Compound  Symmetry  Method  Result
BiK2Rb  P-6m2  r2SCAN+rVV10  number of electrons in occupied 4p states per Rb atom 6.0; occupied Rb 4p band centre relative to the VBM -12.20 eV; number of electrons in occupied 3p states per K atom 6.0; occupied K 3p band centre relative to the VBM -14.94 eV; number of electrons in occupied 6s states per Bi atom 1.8; occupied Bi 6s band centre relative to the VBM -8.99 eV
HgCr<sub>2</sub>O<sub>7</sub>  P3<sub>2</sub>, #145  r2SCAN+rVV10  number of electrons in occupied 5d states per Hg atom 9.7; occupied Hg 5d band centre relative to the VBM -4.74 eV; number of electrons in occupied 3d states per Cr atom 3.9; occupied Cr 3d band centre relative to the VBM -3.79 eV; number of electrons in occupied 2p states per O atom 4.6; occupied O 2p band centre relative to the VBM -2.43 eV
Ag2Au4In3  C2/m  r2SCAN  number of electrons in occupied 5p states per In atom 2.3; occupied In 5p band center relative to the Fermi level -3.72 eV
BaSrAs2  Cm  r2SCAN+rVV10  number of electrons in occupied 5p states per Ba atom 6.0; occupied Ba 5p band center relative to the Fermi level -13.98 eV; number of electrons in occupied 4s states per As atom 1.8; occupied As 4s band center relative to the Fermi level -10.53 eV; number of electrons in occupied 4p states per As atom 4.4; occupied As 4p band center relative to the Fermi level -2.56 eV